{"formula": "hydroxylated m-HfO2(-111) with 2.3 terminal and 2.3 bridging OH groups per nm²", "case": "band of the O-H stretch of hydrogen-bonded OH bonded to two Hf (one mode per cell) at the reacting site before the step OH* + MeSO3H → O3SMe* + H2O, A_cell = 1.3 nm²", "xc": "r2SCAN+rVV10", "remark": "such values missed their lab check in r2SCAN+rVV10; rough for a hydrogen-bonded group", "ν_anh (Morse estimate) [cm⁻¹]": 2813}
{"formula": "amorphous oxide with a metal composition of In:Ga:Zn = 2:1:2", "case": "mean spectrum of 8 random O atoms, non-defective cell, melt-quench realization 7, spectrum broadened by 1 eV, photon energies calibrated using the experimental ZnO peak", "xc": "r2SCAN with a full core hole", "remark": "such values missed their lab check; a learned potential made the glass", "onset energy of the oxygen K-edge NEXAFS spectrum at the 0.25 Mb level [eV]": 531.87, "centroid energy of the O K-edge absorption spectrum between 528 and 548 eV [eV]": 538.51, "position of the 1st of 2 absorption peaks at the O K edge [eV]": 535.1, "E_peak (O K-edge XAS, 2nd of 2 peaks) [eV]": 538.7}